Computed values

wurtzite ZnO (space group P63mc), -1.2% uniaxial strain along [0001] | r2SCAN meta-GGA | lowest optical phonon frequency at Γ (imaginary shown as negative) 93.00 1/cm
MgSiO$_3$ (space group R32) | MACE-MPA-0+D3(BJ) (machine-learned potential) | lowest optical phonon frequency at Γ (imaginary shown as negative) 213.1 1/cm